Simulation summary

AlCl₃ on Al/Ni-terminated NiAl(110) by r2SCAN+rVV10//rev-vdW-DF2 (remark: the same calculation in rev-vdW-DF2 missed its lab check) → adsorption energy (negative if bound) -1.83 eV, formation energy (against Al(s), HCl(g) and H2(g)) -4.95 eV
interstitial H in amorphous In-Ga-Zn oxide (In:Ga:Zn = 10:1:1), charge +1, as a hydroxyl whose O is bonded to In at 2.16 Å, In at 2.16 Å, Zn at 2.39 Å, with the next O 1.75 Å from H by r2SCAN (remark: a learned potential made the glass; this method's wavenumbers just missed their lab check) → harmonic O-H stretch wavenumber 3307 cm-1, O-H bond length 0.985 Å, Bader charge of H 0.60 e
amorphous Si₃N₄ surface with 4.3 NH₂ nm⁻² and 4.3 NH nm⁻², reaction N-H* + SiH2I2 → N-SiH2I* + HI, 1.16 nm² supercell, gas pressure 10 Pa by transition-state theory on optB88-vdW//r2SCAN+rVV10 (remark: r2SCAN+rVV10 missed its lab check on sticking probabilities; its edge-sharing tetrahedra may be unusually reactive; one patch of a glass that a learned potential made; the adsorbed molecule has a nearly broken bond; the slab has a lower form) → Arrhenius activation energy of the reaction from the adsorbed state (250 °C) 0.40 eV, log10 of the rate constant of the reaction from the adsorbed state in s⁻¹ (250 °C) 7.9
amorphous mixed oxide of indium, gallium and zinc in the atomic proportions 2:2:1, In atom (bonded to 6 O; 3.63 Å from the defect) at interstitial H (charge -1; as a hydroxyl; nearest metals Ga at 2.7 Å, In at 2.7 Å, In at 2.8 Å, In at 2.9 Å and In at 3.1 Å) by r2SCAN (remark: not checked against measurements; a learned potential made the glass; metals trap two of the electrons, and in HSE06 such forms are almost never as stable as charge +1; without the cell's charged background, about 0.2 eV higher per unit of positive charge; with the core hole its sign may differ) → initial-state In 1s binding-energy shift (relative to its element's mean in the defect-free film) 0.15 eV, initial-state In 1s binding-energy shift (relative to the same atom without the defect) 0.11 eV
c-Si, vacancy-N pair (V_Si–N_Si), most favourable atomic arrangement for each defect charge by DD-r2SCAN → relaxation volume (charge 0) -33.0 Å³, slope of the formation energy with tensile biaxial strain in the (001) plane (charge 0, minimum over orientations) 209 meV/%, slope of the formation energy with tensile biaxial strain in the (001) plane (charge 0, maximum over orientations) 355 meV/%, slope of the formation energy with tensile strain under uniaxial stress along [110] (charge 0, minimum over orientations) 17 meV/%, slope of the formation energy with tensile strain under uniaxial stress along [110] (charge 0, maximum over orientations) 315 meV/%
Sc at the [11̄0]-tilt Σ11 (113) symmetric grain boundary in fcc Ir, substitutional at Ir site, 2.72 solute atoms/nm² by PBEsol + Landauer transport (remark: the same calculation in r2SCAN missed its lab check on pure metals' clean boundaries; may not be converged) → specific resistance added to the clean boundary's 0.252 fΩ m², specific resistance 0.530 fΩ m², mean electron reflection probability 52.1 %, Landauer conductance per area 0.9823 ×10¹⁵ S/m²
the reaction Co(tmeda)Cl2* → CoCl2* + tmeda* on Co(0001), tmeda: tetramethylethylenediamine by harmonic transition-state theory on rev-vdW-DF2 (remark: this method missed its lab check on barriers; a lower path, on which other bonds change too, may exist; the barrier may be far too high, as the path may not begin at the reactant's lowest pose; it probably has a faster way to split; only an estimate, as no saddle converged) → log10 of the backward rate constant in s⁻¹ (300 °C, per site at unit coverages) 0.1, log10 of the reaction probability per collision from the gas (300 °C) 0.0
gallium zinc oxide (amorphous, 1 Ga per 1 Zn), Zn atom (bonded to 4 O; 2.12 Å from the defect) at an O vacancy (charge +2; the missing O was bonded to 1 Ga and 2 Zn; nearest metals Ga at 1.8 Å, Zn at 2.1 Å, Zn at 2.2 Å, Ga at 3.2 Å and Zn at 3.5 Å) by LAK on r2SCAN geometries (remark: such values missed their lab check; a learned potential made the glass; the sign means little, as η is near 1) → quadrupole coupling C_Q of ⁶⁷Zn -19.4 MHz
Cu (Fm-3m), in uniaxial strain normal to (111), lateral lattice held by r2SCAN → lowest phonon frequency (over a small supercell's wavevectors without the translations, negative if imaginary, at 12% tensile strain) 1.84 THz, lowest phonon frequency (over a small supercell's wavevectors without the translations, negative if imaginary, at 15% tensile strain) 1.21 THz
HfSi (Pnma), (101) surface plane, outer planes as cut: Si/HfSi/Hf/Hf at depths of 0.0/0.4/1.5/1.9 Å, axes: 6.9 × 3.8 × 5.2 Å by optB88-vdW//rev-vdW-DF2 (remark: not checked against measurements) → work function 4.80 eV
outward diffusion of H at the Ni-terminated δ-Ni2Si(100) surface, axes b < a < c, 1.9 H atoms/nm², from its most stable site up to 2.15 Å deep to that on the surface by RPBE on rescaled rev-vdW-DF2 geometries (remark: not checked against measurements) → overall barrier (without zero-point energy) 0.15 eV
the gas-phase dissociative ionization e⁻ + InH2Me → InHMe + H⁺ + 2 e⁻ by CCSD(T)//ωB97X-D3(BJ) (remark: not checked against measurements) → thermochemical threshold energy at 0 K 16.64 eV
gaseous PdH, name: palladium monohydride by ωB97M-V//ωB97X-D3(BJ) (remark: not checked against measurements) → vertical ionization energy 8.58 eV, adiabatic ionization energy 8.54 eV, vertical electron affinity 1.00 eV, adiabatic electron affinity 1.01 eV, anion vertical detachment energy 1.00 eV
antiperovskite Y₃TlC, relaxed using the r2SCAN functional by PBEsol + Boltzmann transport with a constant mean free path (remark: not checked against measurements; its Fermi surface is small, so slight doping could change this greatly) → transverse orbital magnetoresistance Δρ/ρ (averaged over three axes, with field times mean free path at 100 T nm) 8.2 %, transverse orbital magnetoresistance Δρ/ρ (averaged over three axes, with field times mean free path at 1000 T nm) 200 %, longitudinal orbital magnetoresistance Δρ/ρ (averaged over three axes, with field times mean free path at 100 T nm) 1.0 %, longitudinal orbital magnetoresistance Δρ/ρ (averaged over three axes, with field times mean free path at 1000 T nm) 5.8 %
As₂Se₃ (C2/m), Al substitutional on As, 4i Wyckoff site, 6 Se neighbours, mean distance 2.68 Å by r2SCAN+rVV10 → Bader charge of the Al atom (defect charge 0) 2.25 e
Sc₂Rh₅GaB₂ (P4/mbm), relaxed using the r2SCAN functional by HSE06 → mean Fermi velocity 4.81 ×10⁵ m/s
indium gallium oxide (amorphous, 1 In per 5 Ga), Ga atom (bonded to 4 O; 3.47 Å from the defect) at an O vacancy holding one H (charge +1; as H on metal; the missing O was bonded to 3 Ga; nearest metals Ga at 1.8 Å, Ga at 1.8 Å, Ga at 2.2 Å, Ga at 3.5 Å and Ga at 3.9 Å) by r2SCAN (remark: such values missed their lab check; a learned potential made the glass; the sign means little, as η is near 1) → quadrupole coupling C_Q of ⁷¹Ga 18.9 MHz, field-gradient asymmetry η 0.98
addition RuO₄(g) + H₂(g) → RuH(O)₃(OH)(g) by r2SCAN-D4//ωB97X-D3(BJ) (remark: not checked against measurements) → activation enthalpy at 298 K (from separated reactants, singlet path) 226.6 kJ/mol
rhombohedral Bi₂Te₃ (R3̄m), Ga substitutional on Bi by DD-RSH-CAM (remark: a further charge may be stable; a charge may not be stable; this method missed its lab check) → highest stable charge 0.00 e, lowest stable charge -2 e
the gas-phase ion-pair formation e⁻ + GaH3(py) → GaH2(py)⁺ + H⁻ + e⁻, py: pyridine by CCSD(T)//ωB97X-D3(BJ) (remark: not checked against measurements) → thermochemical threshold energy at 0 K 7.87 eV
O-site N dopant in amorphous InGaZnO (In/Ga/Zn = 1/1/2), defect charge -1, nitride anion with one Zn–N bond of 1.90 Å and three In–N bonds of 2.09, 2.12 and 2.18 Å by r2SCAN (remark: a learned potential made the glass) → highest harmonic wavenumber of the defect's atoms, with the host held 656 cm-1, Bader charge of that N -1.51 e
aqueous cleavage of the Si-O bond of Si(OH)-O at a bridgehead of the cage Si(OSiH2O)3SiH (a cluster model of SiO2) by HF2⁻, 3 additional explicit water molecules, 1 M etchant, associative mechanism by ωB97M-V/SMD//B3LYP-D4 (remark: this method missed its lab check) → Gibbs energy of the reactant complex relative to the separated reactants (25 °C) 16.8 kJ/mol, Gibbs energy of the first transition state relative to the separated reactants (Si-F forms, 25 °C) 41.2 kJ/mol, Gibbs energy of the intermediate relative to the separated reactants (adduct, 25 °C) 30.1 kJ/mol, Gibbs energy of the second transition state relative to the separated reactants (Si-O breaks and H transfer, 25 °C) 35.7 kJ/mol, Gibbs energy of the product complex relative to the separated reactants (25 °C) 6.9 kJ/mol
Mo(110), with half a layer of O in threefold hollows (2×1), C atom (bonded to H, C and N; one of 2 alike) of intact adsorbed 1,3-dimethylimidazol-2-ylidene, coverage 0.89 per nm² by RPBE ΔSCF on r2SCAN+rVV10 geometries (remark: its lab check passed, but had no case like this) → core-level C 1s binding energy (from the Fermi level, calibrated to one measured line) 285.75 eV
dissociation of adsorbed HF into F and H adatoms on Si-terminated IrSi(011) (lattice constants b < a < c) by rev-vdW-DF2 → F-H distance in the transition state (breaking bond) 1.08 Å, magnitude of the transition state's imaginary frequency (rigid slab) 348 cm-1, net Bader charge on the adsorbate in the transition state -0.22 e, zero-point correction to the forward barrier -0.07 eV